Calculated properties

| Crystal | Case | Method | Remark | Result | lab value |
|---|---|---|---|---|---|
| MeSH adsorbed on bare Ru(0001) | coverage 0.99 per nm², reacted: split into CH3S (on Ru) and H (on Ru), 1 S-H bond opened | rev-vdW-DF2 | the same calculation in r2SCAN+rVV10 missed its lab check; other products may be lower | energy change on reactive adsorption of the gas-phase molecule (negative if exothermic) -2.94 eV | - |
| ZrSe2 bilayer with antiparallel layers shifting laterally from AbC AcB to AbC BaC stacking order | under a normal load of 4 GPa, stacking sequence read from the bottom, uppercase = anion | HSE06-D3(BJ) on r2SCAN+rVV10 geometries | not checked against measurements | change in the electrostatic potential jump, upper minus lower vacuum -141.5 mV; switchable out-of-plane polarization P_2D (half the absolute change in dipole per area) 0.627 pC/m | - |
| diamond cubic Si | Ta interstitial | r2SCAN with HSE06 band edges | a lower state may be missing; spin-orbit coupling matters here, and is left out; less sure for a partly filled d or f shell | charge-state transition level (0/-1) referenced to the VBM 1.01 eV; charge-state transition level (0/-1) under the CBM 0.13 eV | Si (Fd-3m): defect level below the conduction band = 0.22 eV (for Ta, acceptor, interstitial) |
| Si(SiH3)(OH)2-SiH3 + H2O (F⁻-assisted aqueous Si–Si cleavage, Si cluster model) | 3 added explicit waters, c(etchant) = 1 mol/L, along the associative path | PBE0-D3(BJ)/SMD//B3LYP-D4 | this method missed its lab check | maximum Gibbs energy rise from the reactants or any minimum to a later transition state at 25 °C 72.8 kJ mol⁻¹; log10 of the Eyring rate constant per bond (s⁻¹) at 25 °C and 1 M etchant 0.0 | - |
| surface reaction MoO(CH3)Cl_ads → MoO(CH3)_ads + Cl_ads on single-crystal Mo(110) | - | optB88-vdW//rev-vdW-DF2 | the same calculation in rev-vdW-DF2 missed its lab check | activation energy (E_a) relative to the adsorbed reactant state 0.14 eV | - |
| splitting of surface-bound MoO(OH)N into surface-bound MoO2N and one hydrogen adatom on the (001) face of beta-Mo2N terminated by molybdenum and nitrogen | - | RPBE//rev-vdW-DF2 | - | activation energy (E_a) relative to the adsorbed reactant state 1.33 eV | - |
| reaction CH2C(CH2)NC(CH2)N* → CH2C(CH2)N* + CH2CN* on Ni-terminated δ-Ni2Si(100) (axes b < a < c) | - | r2SCAN+rVV10//rev-vdW-DF2 | the same calculation in rev-vdW-DF2 missed its lab check | activation energy (E_a) relative to the adsorbed reactant state 1.03 eV | - |
| InGaZnO4 in the amorphous phase | O atom (neighbours Ga at 1.82 Å (which has 4 O), Zn at 1.95 Å (4 O), Zn at 1.98 Å (4 O), In at 2.48 Å (5 O)), defect-free, melt-quenched sample 4, broadened by 1 eV, energy scale aligned to the experimental peak of ZnO | r2SCAN with a full core hole | such values missed their lab check; a learned potential made the glass | oxygen K-edge photoabsorption onset (defined by σ reaching 0.25 Mb) 532.25 eV; O K-edge XAS centroid (528–548 eV) 538.61 eV; O K-edge XANES peak energy (peak 1 of 4) 535.8 eV; hν at the 2nd of 4 O K-edge absorption maxima 538.4 eV; O K-edge photoabsorption peak location (no. 3 of 4) 540.5 eV; position of the 4th of 4 absorption peaks at the O K edge 545.9 eV | - |
| gaseous Mo(MeCp)2 | name: bis(methylcyclopentadienyl)molybdenum | B2GP-PLYP-D3(BJ)//ωB97X-D3(BJ) | not checked against measurements | vertical electron affinity 0.43 eV; adiabatic electron affinity E_ea 0.70 eV; anion vertical detachment energy 0.84 eV | - |
| Ir(111) with 1.0 F per nm² on its terrace | etch step *IrF + *F → IrF2(g) (the Ir is an adatom, and takes F from the terrace), 1.02 nm² cell | rev-vdW-DF2//r2SCAN+rVV10 | not checked against measurements | energy of reaction to the adsorbed products, desorption energy not included 0.32 eV | - |
| gaseous RuCl3Br⁺ | doublet, cation of: bromotrichlororuthenium | ωB97X-D3(BJ) | - | zero-point vibrational energy (ZPVE) 0.140 eV; lowest harmonic vibrational wavenumber 41 cm⁻¹; largest harmonic wavenumber 510 cm⁻¹ | - |
| TiO2 (anatase, 16 f.u.) with Be on 1 of the Ti sites and F on 2 of the O sites | minimum-energy configuration among those examined, at zero applied stress | DFT-PBEsol | the same calculation in r2SCAN+rVV10 missed its lab check; the rutile cell is partly reconstructed; the rutile cell can't hold a distortion that may lower it; these methods wrongly put other TiO2 phases below rutile | energy relative to rutile -28.7 meV per formula unit | - |